Simulation summary

- monoclinic Sc₈Au₆ZnIn in #12: PET-OMAD-S (machine-learned potential) B0 100 GPa
- orthorhombic CoCd₂ in #70: PET-OMat-S (machine-learned potential) B0 70 GPa